Calculated properties

HSE06 (partly with r2SCAN force constants) + T-matrix and Boltzmann transport predicts that substitutional vanadium in cubic diamond (C) (q = +1, V relaxed off-site, no electron–phonon scattering, defect density 1e20 cm⁻³, T = 300 K, relaxation time approximation) (remark: the same calculation in r2SCAN missed its lab check on dopants that give free carriers; from a small supercell, whose images affect the defect strongly) has a phonon frequency at 50% thermal conductivity accumulation of 4.8 THz and a phonon mean free path (MFP) at which cumulative κ reaches 50% of the total of 2400 nm.
HSE06 (partly with r2SCAN force constants) + T-matrix and Boltzmann transport gives C(N) in beta-Si3N4 (N(2c) site on the C_3 axis, q = -1, no phonon–carrier scattering, n_def = 1×10²⁰ cm⁻³, T = 300 K, BTE-RTA) (remark: the same calculation in r2SCAN missed its lab check on dopants that give free carriers; the defect's scattering is probably a little low; the change in the bonds probably reaches beyond the atoms calculated; this method makes the pure crystal's conductivity far too high) a phonon frequency at 50% thermal conductivity accumulation of 4.7 THz and a phonon mean free path (MFP) at which cumulative κ reaches 50% of the total of 280 nm.
HSE06 (partly with r2SCAN force constants) + T-matrix and Boltzmann transport gives Zn(i) in Si (neutral defects, 1 × 10²⁰ cm⁻³, 300 K, RTA) (remark: the same calculation in r2SCAN missed its lab check; from a small supercell, whose images affect the defect strongly) a phonon frequency at 50% thermal conductivity accumulation of 1.5 THz and a phonon mean free path (MFP) at which cumulative κ reaches 50% of the total of 1600 nm.
r2SCAN + T-matrix and Boltzmann transport predicts that Be on Al's site in zinc-blende AlAs in F-43m (charge -1, no free-carrier scattering, 1e20 defects/cm³, 300 K, relaxation-time approximation) (remark: this method missed its lab check on dopants that give free carriers; the defect's scattering is probably a little low) has a phonon frequency at 50% thermal conductivity accumulation of 2.2 THz and a phonon mean free path (MFP) at which cumulative κ reaches 50% of the total of 340 nm.
HSE06 (partly with r2SCAN force constants) + T-matrix and Boltzmann transport gives C on Ga's site in zinc-blende GaSb in F-43m (charge +1, no free-carrier scattering, 1e20 defects/cm³, 300 K, relaxation-time approximation) (remark: the same calculation in r2SCAN missed its lab check on dopants that give free carriers; the defect's scattering is probably a little low) a phonon frequency at 50% thermal conductivity accumulation of 1.1 THz and a phonon mean free path (MFP) at which cumulative κ reaches 50% of the total of 670 nm.
r2SCAN + T-matrix and Boltzmann transport gives H(i) in AlN (q = +1, defect density 1×10²⁰ cm⁻³, RTA at 300 K, without phonon-carrier scattering) (remark: this method missed its lab check on dopants that give free carriers; the defect's scattering is probably a little low; rough, as an atom is too loosely held to be harmonic) a phonon frequency at 50% thermal conductivity accumulation of 5.6 THz and a phonon mean free path (MFP) at which cumulative κ reaches 50% of the total of 120 nm.
PBEsol (partly with r2SCAN force constants) + T-matrix and Boltzmann transport gives Pt(Mg) in MgO (q = +2, defect density 1×10²⁰ cm⁻³, RTA at 300 K, without phonon-carrier scattering) (remark: the same calculation in r2SCAN missed its lab check on dopants that give free carriers; the defect's scattering is probably a little low) a phonon frequency at 50% thermal conductivity accumulation of 7.0 THz and a phonon mean free path (MFP) at which cumulative κ reaches 50% of the total of 19 nm.
PBEsol (partly with r2SCAN force constants) + T-matrix and Boltzmann transport gives Sn on C's site in 3C-SiC in F-43m (neutral, 1e20 defects/cm³, 300 K, relaxation-time approximation) (remark: the same calculation in r2SCAN missed its lab check; may not be converged in the phonon mesh) a phonon frequency at 50% thermal conductivity accumulation of 2.9 THz and a phonon mean free path (MFP) at which cumulative κ reaches 50% of the total of 240 nm.
PBEsol (partly with r2SCAN force constants) + T-matrix and Boltzmann transport predicts that C on Ga's site in zinc-blende GaAs in F-43m (charge +1, no free-carrier scattering, 1e20 defects/cm³, 300 K, relaxation-time approximation) (remark: the same calculation in r2SCAN missed its lab check on dopants that give free carriers; the defect's scattering is probably a little low) has a phonon frequency at 50% thermal conductivity accumulation of 1.4 THz and a phonon mean free path (MFP) at which cumulative κ reaches 50% of the total of 280 nm.
r2SCAN + T-matrix and Boltzmann transport gives Mg(B) in c-BN (charge state +1, 2 unpaired electrons, free-carrier scattering neglected, defect concentration 1 × 10²⁰ cm⁻³, T = 300 K, RTA) (remark: this method missed its lab check on dopants that give free carriers; the defect's scattering is probably a little low; leaves out scattering by the defect's spin or reorientation; rough, as its spin state depends on the k-points; sensitive to a small gap between the defect's levels) a phonon frequency at 50% thermal conductivity accumulation of 6.4 THz and a phonon mean free path (MFP) at which cumulative κ reaches 50% of the total of 250 nm.
r2SCAN + T-matrix and Boltzmann transport gives Sn(Sb) in AlSb (q = -1, defect density 1×10²⁰ cm⁻³, RTA at 300 K, without phonon-carrier scattering) (remark: this method missed its lab check on dopants that give free carriers; the defect's scattering is probably a little low; the change in the bonds probably reaches beyond the atoms calculated) a phonon frequency at 50% thermal conductivity accumulation of 1.7 THz and a phonon mean free path (MFP) at which cumulative κ reaches 50% of the total of 380 nm.
HSE06 (partly with r2SCAN force constants) + T-matrix and Boltzmann transport gives Sb on In's site in ZnInGaO4 in R3m (ordered model, charge +2, no free-carrier scattering, 1e20 defects/cm³, 300 K, relaxation-time approximation) (remark: the same calculation in r2SCAN missed its lab check on dopants that give free carriers; the defect's scattering is probably a little low; the real, disordered material conducts heat much less well) a phonon frequency at 50% thermal conductivity accumulation of 1.7 THz and a phonon mean free path (MFP) at which cumulative κ reaches 50% of the total of 200 nm.
PBEsol (partly with r2SCAN force constants) + T-matrix and Boltzmann transport gives Si on P's site in zinc-blende InP in F-43m (charge -1, no free-carrier scattering, 1e20 defects/cm³, 300 K, relaxation-time approximation) (remark: the same calculation in r2SCAN missed its lab check on dopants that give free carriers; the defect's scattering is probably a little low; the change in the bonds probably reaches beyond the atoms calculated) a phonon frequency at 50% thermal conductivity accumulation of 1.3 THz and a phonon mean free path (MFP) at which cumulative κ reaches 50% of the total of 510 nm.
PBEsol (partly with r2SCAN force constants) + T-matrix and Boltzmann transport gives Li(i) in zincblende BP in #216 (q = +1, defect density 1×10²⁰ cm⁻³, RTA at 300 K, without phonon-carrier scattering) (remark: the same calculation in r2SCAN missed its lab check on dopants that give free carriers) a phonon frequency at 50% thermal conductivity accumulation of 4.7 THz and a phonon mean free path (MFP) at which cumulative κ reaches 50% of the total of 770 nm.
PBEsol (partly with r2SCAN force constants) + T-matrix and Boltzmann transport gives As(Ga) in β-Ga2O3 in #12 (1×10²⁰ cm⁻³ neutral defects on octahedrally coordinated Ga sites, at 300 K within the relaxation time approximation) (remark: the same calculation in r2SCAN missed its lab check) a phonon frequency at 50% thermal conductivity accumulation of 2.1 THz and a phonon mean free path (MFP) at which cumulative κ reaches 50% of the total of 79 nm.
PBEsol (partly with r2SCAN force constants) + T-matrix and Boltzmann transport predicts that vanadium substituting for Sn in rutile SnO2 (q = +1, defect density 1×10²⁰ cm⁻³, RTA at 300 K, without phonon-carrier scattering) (remark: the same calculation in r2SCAN missed its lab check on dopants that give free carriers; the defect's scattering is probably a little low; the change in the bonds probably reaches beyond the atoms calculated) has a phonon frequency at 50% thermal conductivity accumulation of 2.7 THz and a phonon mean free path (MFP) at which cumulative κ reaches 50% of the total of 56 nm.
r2SCAN + T-matrix and Boltzmann transport gives Si(Ga) in GaN (q = +1, defect density 1×10²⁰ cm⁻³, RTA at 300 K, without phonon-carrier scattering) (remark: this method missed its lab check on dopants that give free carriers; the defect's scattering is probably a little low) a phonon frequency at 50% thermal conductivity accumulation of 2.4 THz and a phonon mean free path (MFP) at which cumulative κ reaches 50% of the total of 740 nm.
HSE06 (partly with r2SCAN force constants) + T-matrix and Boltzmann transport gives Be(Ge) in zincblende Ge0.5Si0.5 (ordered structure, -2 charge state, defect concentration 1×10²⁰ cm⁻³, 300 K, RTA, electron-phonon scattering neglected) (remark: the same calculation in r2SCAN missed its lab check on dopants that give free carriers; from a small supercell, whose images affect the defect strongly; the real, disordered material conducts heat much less well) a phonon frequency at 50% thermal conductivity accumulation of 1.8 THz and a phonon mean free path (MFP) at which cumulative κ reaches 50% of the total of 850 nm.
PBEsol (partly with r2SCAN force constants) + T-matrix and Boltzmann transport gives F(P) in GaP (q = +2, F relaxed off-site, no electron–phonon scattering, defect density 1e20 cm⁻³, T = 300 K, relaxation time approximation) (remark: the same calculation in r2SCAN missed its lab check on dopants that give free carriers; the defect's scattering is probably a little low) a phonon frequency at 50% thermal conductivity accumulation of 1.2 THz and a phonon mean free path (MFP) at which cumulative κ reaches 50% of the total of 430 nm.
r2SCAN + T-matrix and Boltzmann transport gives Ca(Ge) in Ge (charge state -2, off-site Ca (interstitial–vacancy-like), free-carrier scattering neglected, defect concentration 1×10²⁰ cm⁻³, 300 K, RTA) (remark: this method missed its lab check on dopants that give free carriers) a phonon frequency at 50% thermal conductivity accumulation of 0.85 THz and a phonon mean free path (MFP) at which cumulative κ reaches 50% of the total of 870 nm.
r2SCAN + T-matrix and Boltzmann transport gives P(O) in bromellite (BeO) (q = -1, defect density 1×10²⁰ cm⁻³, RTA at 300 K, without phonon-carrier scattering) (remark: this method missed its lab check on dopants that give free carriers; the defect's scattering is probably a little low; the change in the bonds probably reaches beyond the atoms calculated) a phonon frequency at 50% thermal conductivity accumulation of 7.7 THz and a phonon mean free path (MFP) at which cumulative κ reaches 50% of the total of 57 nm.
HSE06 (partly with r2SCAN force constants) + T-matrix and Boltzmann transport predicts that Zr on In's site in zinc-blende InAs in F-43m (charge +1, no free-carrier scattering, 1e20 defects/cm³, 300 K, relaxation-time approximation) (remark: the same calculation in r2SCAN missed its lab check on dopants that give free carriers; the defect's scattering is probably a little low) has a phonon frequency at 50% thermal conductivity accumulation of 1.0 THz and a phonon mean free path (MFP) at which cumulative κ reaches 50% of the total of 340 nm.
r2SCAN + T-matrix and Boltzmann transport predicts that K on In's site in bixbyite In2O3 in Ia-3 (S6-symmetric In site, charge -2, no free-carrier scattering, 1e20 defects/cm³, 300 K, relaxation-time approximation) (remark: this method missed its lab check on dopants that give free carriers; the defect's scattering is probably a little low; rough, as an atom is too loosely held to be harmonic) has a phonon frequency at 50% thermal conductivity accumulation of 1.4 THz and a phonon mean free path (MFP) at which cumulative κ reaches 50% of the total of 120 nm.
PBEsol (partly with r2SCAN force constants) + T-matrix and Boltzmann transport gives Ni on Zn's site in wurtzite ZnO in P63mc (charge +1, 3 unpaired electrons, no free-carrier scattering, 1e20 defects/cm³, 300 K, relaxation-time approximation) (remark: the same calculation in r2SCAN missed its lab check on dopants that give free carriers; the defect's scattering is probably a little low; leaves out scattering by the defect's spin or reorientation) a phonon frequency at 50% thermal conductivity accumulation of 2.0 THz and a phonon mean free path (MFP) at which cumulative κ reaches 50% of the total of 140 nm.
PBEsol (partly with r2SCAN force constants) + T-matrix and Boltzmann transport predicts that Ga on Al's site in α-Al2O3 in R-3c (neutral, 1e20 defects/cm³, 300 K, relaxation-time approximation) (remark: the same calculation in r2SCAN missed its lab check) has a phonon frequency at 50% thermal conductivity accumulation of 4.3 THz and a phonon mean free path (MFP) at which cumulative κ reaches 50% of the total of 46 nm.